Crystal, Space group, System, Method, Result
V0.524Mo0.476Si2, P6222, random solid solution, DFT-r2SCAN, average Mo–Si nearest-neighbor distance 2.61 Å; average V–Si nearest-neighbor distance 2.58 Å
Ca3Ge0.762Pb0.238O, Pm-3m, random alloy, DFT-r2SCAN, average Ca–Ge nearest-neighbor distance 3.34 Å; average Ca–Pb nearest-neighbor distance 3.38 Å
V0.5W0.5, Im-3m, random solid solution, DFT-r2SCAN, average first-neighbour W–W interatomic distance 2.69 Å; average W–V nearest-neighbor distance 2.66 Å; average first-neighbour V–V interatomic distance 2.65 Å
LaRhCoGe2, I4/mmm, random solid solution, DFT-r2SCAN, average Rh–Ge nearest-neighbor distance 2.46 Å; average Co–Ge nearest-neighbor distance 2.38 Å
CuAlSe1.5S0.5, I-42d, random solid solution, DFT-r2SCAN, average Cu–S nearest-neighbor distance 2.30 Å; average Cu–Se nearest-neighbor distance 2.43 Å; average Al–S nearest-neighbor distance 2.29 Å; average Al–Se nearest-neighbor distance 2.40 Å
Ga0.867Mo0.133As, F-43m, random alloy, DFT-r2SCAN, average Ga–As nearest-neighbor distance 2.46 Å; average Mo–As nearest-neighbor distance 2.50 Å
Sr1.1Ba1.9V2O8, R-3m, random alloy, DFT-r2SCAN, average Sr–O nearest-neighbor distance 2.76 Å; average Ba–O nearest-neighbor distance 2.84 Å
Ta0.5Nb0.5B2, P6/mmm, random solid solution, DFT-r2SCAN, average Nb–B nearest-neighbor distance 2.44 Å; average Ta–B nearest-neighbor distance 2.44 Å
MgRh0.5Al1.5O4, Fd-3m, random solid solution, DFT-r2SCAN, average Al–O nearest-neighbor distance 1.92 Å; average Rh–O nearest-neighbor distance 2.04 Å
BaNi0.5Co0.5O3, P63/mmc, random alloy, r2SCAN+U, average Ni–O nearest-neighbor distance 1.87 Å; average Co–O nearest-neighbor distance 1.88 Å
Nb3Te0.25Au0.75, Pm-3n, random solid solution, DFT-r2SCAN, average Nb–Te nearest-neighbor distance 2.93 Å; average Nb–Au nearest-neighbor distance 2.93 Å
InSb0.889As0.111, F-43m, random solid solution, r2SCAN+rVV10, average In–As nearest-neighbor distance 2.67 Å; average In–Sb nearest-neighbor distance 2.82 Å
Mn0.5Fe0.5B4, Pnnm, random solid solution, DFT-r2SCAN, average Fe–B nearest-neighbor distance 2.14 Å; average Mn–B nearest-neighbor distance 2.14 Å
Zr0.75Hf0.25O2, Pbca, random solid solution, DFT-r2SCAN, average Hf–O nearest-neighbor distance 2.15 Å; average Zr–O nearest-neighbor distance 2.16 Å
Al0.369In0.631P, F-43m, random solid solution, r2SCAN+rVV10, average In–P nearest-neighbor distance 2.54 Å; average Al–P nearest-neighbor distance 2.39 Å
MgGe0.75Ti0.25O3, R-3, random solid solution, DFT-r2SCAN, average Ti–O nearest-neighbor distance 1.97 Å; average Ge–O nearest-neighbor distance 1.91 Å
Cu0.062Mg0.938O, Fm-3m, random solid solution, DFT-r2SCAN, average Mg–O nearest-neighbor distance 2.10 Å; average Cu–O nearest-neighbor distance 2.12 Å
W0.25Ta0.75, Im-3m, random solid solution, DFT-r2SCAN, average first-neighbour Ta–Ta interatomic distance 2.85 Å; average Ta–W nearest-neighbor distance 2.81 Å; average first-neighbour W–W interatomic distance 2.77 Å
Ru0.5Al3.5C3, R-3m, random solid solution, DFT-r2SCAN, average Al–C nearest-neighbor distance 2.06 Å; average Ru–C nearest-neighbor distance 2.14 Å
Hf0.524Ti0.476Te2, P-3m1, random solid solution, r2SCAN+rVV10, average Ti–Te nearest-neighbor distance 2.79 Å; average Hf–Te nearest-neighbor distance 2.86 Å
Ga0.117Al0.883N, P63mc, random solid solution, DFT-r2SCAN, average Al–N nearest-neighbor distance 1.89 Å; average Ga–N nearest-neighbor distance 1.94 Å
Cu2Zn0.25Fe0.75GeS4, I-42m, random solid solution, DFT-r2SCAN, average Zn–S nearest-neighbor distance 2.35 Å; average Fe–S nearest-neighbor distance 2.32 Å
Zr2Si0.5Rh0.5, I4/mcm, random alloy, DFT-r2SCAN, average Zr–Si nearest-neighbor distance 2.81 Å; average Zr–Rh nearest-neighbor distance 2.83 Å; average first-neighbour Si–Si interatomic distance 2.72 Å; average Si–Rh nearest-neighbor distance 2.70 Å; average first-neighbour Rh–Rh interatomic distance 2.71 Å
CaCu0.25Au0.75In2, Cmcm, random solid solution, DFT-r2SCAN, average Ca–Au nearest-neighbor distance 3.20 Å; average Ca–Cu nearest-neighbor distance 3.20 Å; average Au–In nearest-neighbor distance 2.85 Å; average Cu–In nearest-neighbor distance 2.76 Å
Y0.5Ca0.5TiO3, Pnma, random alloy, r2SCAN+U, average Y–O nearest-neighbor distance 2.43 Å; average Ca–O nearest-neighbor distance 2.51 Å
Fe0.25Ni0.75TiO3, R-3, random solid solution, r2SCAN+U, average Ni–O nearest-neighbor distance 2.08 Å; average Fe–O nearest-neighbor distance 2.13 Å
ZnVFeO4, Fd-3m, random solid solution, r2SCAN+U, average V–O nearest-neighbor distance 2.02 Å; average Fe–O nearest-neighbor distance 2.03 Å
CoZr0.5Ga0.5, Pm-3m, random solid solution, DFT-r2SCAN, average Co–Ga nearest-neighbor distance 2.60 Å; average Co–Zr nearest-neighbor distance 2.67 Å
ScAgAu3, I4/m, random solid solution, DFT-r2SCAN, average Sc–Ag nearest-neighbor distance 2.97 Å; average Sc–Au nearest-neighbor distance 2.91 Å; average first-neighbour Ag–Ag interatomic distance 2.91 Å; average Ag–Au nearest-neighbor distance 2.91 Å; average first-neighbour Au–Au interatomic distance 2.95 Å
In0.756Al0.244Sb, F-43m, random alloy, r2SCAN+rVV10, average In–Sb nearest-neighbor distance 2.82 Å; average Al–Sb nearest-neighbor distance 2.69 Å